First-principles data

According to RPBE on rescaled PBEsol geometries, atomic iodine adsorbed on the (100) surface of copper (Fm-3m) (I line density of one atom per 7.6 Å of ledge, unreconstructed vicinal (9 -1 1) face with ledges along [011] and terraces 11.4 Å across) (remark: the same calculation in r2SCAN+rVV10 missed its lab check) has a step binding energy (most stable step site vs. most stable terrace site, positive if the step is favored) of 0.06 eV, a change in step line energy upon I segregation from the terrace to the step edge of -7 meV/Å, a log10 enrichment factor of the preferred step site over the preferred terrace site from dilute-limit Boltzmann statistics at 25 °C of 1.0, a log10 enrichment factor of the preferred step site over the preferred terrace site from dilute-limit Boltzmann statistics at 200 °C of 0.6 and a log10 enrichment factor of the preferred step site over the preferred terrace site from dilute-limit Boltzmann statistics at 400 °C of 0.4.

At the PBEsol level, atomic nitrogen adsorbed on the (100) surface of titanium(III) nitride (Fm-3m) (N line density of one atom per 8.4 Å of ledge, unreconstructed vicinal (501) face with ledges along [010] and terraces 10.5 Å across) (remark: the same calculation in r2SCAN+rVV10 missed its lab check) shows a step binding energy (most stable step site vs. most stable terrace site, positive if the step is favored) of 1.57 eV, a change in step line energy upon N segregation from the terrace to the step edge of -187 meV/Å, a log10 enrichment factor of the preferred step site over the preferred terrace site from dilute-limit Boltzmann statistics at 25 °C of 26.6, a log10 enrichment factor of the preferred step site over the preferred terrace site from dilute-limit Boltzmann statistics at 200 °C of 16.7 and a log10 enrichment factor of the preferred step site over the preferred terrace site from dilute-limit Boltzmann statistics at 400 °C of 11.8.